{"compound": "electron-attachment-induced fragmentation of vapor-phase Ta(O)H into TaH⁻ and neutral O", "method": "B2GP-PLYP-D3(BJ)//ωB97X-D3(BJ)", "remark": "not checked against measurements; a ground state's spin is unsure", "0 K thermochemical limit for the reaction [eV]": 7.52}
{"compound": "cubic boron arsenide", "space_group": "F-43m", "system": "H at an interstitial site, neutral, 1 unpaired electron, 1e20 defects/cm³", "method": "HSE06 (partly with r²SCAN force constants) + T-matrix and Boltzmann transport", "remark": "the same calculation in r2SCAN missed its lab check; leaves out scattering by the defect's spin or reorientation; from a small supercell, whose images affect the defect strongly; rough, as an atom is too loosely held to be harmonic", "suppression of the phonon thermal conductivity at 300 K [%]": 88, "Δ(1/κ) at 300 K [m K/kW]": 4.4}
{"compound": "α-cristobalite SiO₂ (101) with silanol number α_OH = 4.9 nm⁻² (single silanols)", "system": "B atom (bonded to 3 Br, and to O of the surface) of intact adsorbed BBr3, coverage 0.61 per nm²", "method": "r²SCAN on r²SCAN+rVV10 geometries", "ground-state Bader charge of B [e]": 1.79, "net Bader charge of the core-ionized boron atom, core-hole charge included [e]": 0.46, "Bader electron gain ΔN of the adsorbate in response to core ionization (overestimates the transferred charge)": 0.34}
{"compound": "SrTiO₃ with the perovskite structure", "system": "(001) film clamped to the lattice of LaNiO3, space group I4cm, pseudocubic axes a ≤ b", "method": "PBEsol", "remark": "not checked against measurements; omits the quantum motion that keeps real SrTiO3 non-polar", "average polar displacement of Ti along a [Å]": 0.000, "b component of the average Ti polar displacement [Å]": 0.000, "average c-axis polar displacement of titanium atoms [Å]": 0.129}
{"compound": "4-formula-unit SrTiO₃ perovskite supercell with 1 Hf substituted for Ti", "system": "(001) film at +2% biaxial strain, space group P1", "method": "PBEsol", "remark": "not checked against measurements; for one orientation of the dopants", "frequency of the lowest optical mode at Γ in the 20-atom cell without LO-TO splitting [cm^-1]": 55, "highest zone-centre optical phonon frequency in the 20-atom cell without LO-TO splitting [cm^-1]": 818}
{"compound": "slab model of the monoclinic HfO₂ (110) surface (P21/c, free-standing, 8 cation layers)", "system": "at -1.5% biaxial strain, bare", "method": "r²SCAN+rVV10", "remark": "not checked against measurements; the k-mesh can miss a band edge", "IP (average of both sides) [eV]": 6.02, "electron affinity E_vac − E_C (avg. of both sides) [eV]": 1.74, "calculated band gap (counting any surface states) [eV]": 4.28}
{"compound": "a-Si₃N₄ with an areal density of 4.3 per nm² for NH₂ and 4.3 per nm² for NH", "system": "tris(dimethylamino)silane adsorbed, 1.16 nm² cell, gas at 10 Pa", "method": "transition-state theory on r²SCAN+rVV10", "remark": "not checked against measurements; one patch of a glass that a learned potential made; the reference surface relaxed to a lower form; the slab has a lower form", "common logarithm of the fraction of sites occupied by the intact molecule at equilibrium at 250 °C, disregarding reactions": -7.4}
{"compound": "OH-covered Cu₂O(100) (5.6 bridging OH per nm²), a model for native Cu oxide", "system": "reaction O-H* + Hf(NEtMe)4 → O-Hf(NEtMe)3* + HNEtMe (Hf(NEtMe)4 = tetrakis(ethylmethylamido)hafnium), 1.43 nm² cell, gas at 10 Pa", "method": "transition-state theory on r²SCAN+rVV10", "remark": "this method missed its lab check on sticking probabilities; an upper limit; no saddle was found", "base-10 logarithm of the per-site net rate in s⁻¹ at 150 °C, assuming no competing reactions": 4.1, "base-10 logarithm of the per-site net rate in s⁻¹ at 250 °C, assuming no competing reactions": 4.1, "base-10 logarithm of the per-site net rate in s⁻¹ at 350 °C, assuming no competing reactions": 4.0, "base-10 logarithm of the per-site net rate in s⁻¹ at 450 °C, assuming no competing reactions": 4.0}
{"compound": "Mo((CH3)3CN)Cl adsorbed on Mo(110)", "method": "r²SCAN+rVV10//rev-vdW-DF2", "remark": "the same calculation in rev-vdW-DF2 missed its lab check", "E_form (ref. Mo(s), CH₄(g), NH₃(g), HCl(g), H₂(g)) [eV]": 0.11}
{"compound": "hexagonal HfCo₃B₂", "space_group": "P6/mmm", "system": "r2SCAN structure", "method": "r²SCAN + SOC + Boltzmann transport with a constant relaxation time", "remark": "the same calculation in r2SCAN missed its lab check on Hall coefficients for a constant mean free path; the lattice has imaginary phonons at 295 K in one or more functionals; so anisotropic that a polycrystal's value can lie far from the mean", "ordinary Hall coefficient for B ∥ a and ω_cτ ≪ 1 at 295 K (R_H < 0 for electrons) [×10⁻¹⁰ m³/C]": 1.11, "R_H (ordinary, B → 0, B ∥ c, T = 295 K, negative if electron-like) [×10⁻¹⁰ m³/C]": -1.66, "orientationally averaged weak-field ordinary Hall coefficient at 295 K [×10⁻¹⁰ m³/C]": 0.189}
{"compound": "a Si dangling bond (backed by two N and one O) near the interface of Si2N2O on Si(001)", "system": "3.4 Å into the amorphous Si2N2O from interface 2, total charge 0, reaction: Si-H + H2O → Si-OH + H2", "method": "RPBE", "remark": "one path at one site in one model; not checked against measurements", "forward reaction barrier [eV]": 1.77, "reverse energy barrier [eV]": 2.15, "reaction energy [eV]": -0.38}
{"compound": "bulk GaAs (F-43m) in which B substitutes for 6.25% of the Ga (N_B = 1.4×10²¹ cm⁻³)", "system": "periodic array of neutral dopants, at the undoped r2SCAN lattice, no spin-orbit coupling", "method": "r²SCAN", "remark": "not checked against measurements", "electron–dopant scattering potential (rms matrix element × cell volume) for states 1.11 Å⁻¹ apart and 0.41 eV from the band edge [eV Å³]": 30}
{"compound": "amorphous InGaZnO4 (cooled at 270 K/ps)", "system": "O atom (bonded to 1 In, 1 Ga and 1 Zn at 1.82 to 2.11 Å), defect-free, quenched sample 7", "method": "HSE06 on r²SCAN geometries", "remark": "such values missed their lab check; a learned potential made the glass", "oxygen-17 quadrupolar coupling C_Q [MHz]": 4.12}
{"compound": "amorphous In-Ga-Zn oxide (In:Ga:Zn = 4:2:3)", "system": "In atom (bonded to 6 O at 2.08 to 2.40 Å) (the higher in coupling of 2 such), defect-free, quenched sample 2", "method": "r²SCAN", "remark": "such values missed their lab check, which had only other elements; a learned potential made the glass", "¹¹⁵In quadrupolar coupling constant C_Q [MHz]": 277, "asymmetry parameter η of the electric field gradient tensor": 0.65}
{"compound": "gaseous WCl5(NHMe2)", "system": "name: pentachloro(dimethylamine)tungsten", "method": "binary-encounter-Bethe (BEB) theory on Hartree-Fock orbitals with an ωB97M-V threshold", "remark": "not checked against measurements; its ionization threshold is unsure; Hartree-Fock's electronic state may differ from DFT's", "total ionisation cross section σ_ion for 70 eV electrons [Å²]": 26.4, "total ionisation cross section σ_ion for 100 eV electrons [Å²]": 25.7, "total ionisation cross section σ_ion for 200 eV electrons [Å²]": 20.3, "total ionisation cross section σ_ion for 500 eV electrons [Å²]": 11.8, "total ionisation cross section σ_ion for 1000 eV electrons [Å²]": 7.16}
{"compound": "wurtzite AlN alloyed with Sc at 25% of the cation sites", "system": "(0001) film at 0% biaxial strain, one quasi-random Al36Sc12N48 cell, uniform polarization reversal through the layered hexagonal structure", "method": "r²SCAN+rVV10", "transition-state volume per cation [Å³]": 20.04, "axial ratio c/a at the transition state": 1.386, "calculated band gap (at the transition state) [eV]": 2.01}